Calculated properties

rhombohedral ordered Sn0.6Si0.3Ge0.1 (R3m) was studied in r²SCAN+SOC, where its theoretical bandgap equals 0.0 eV.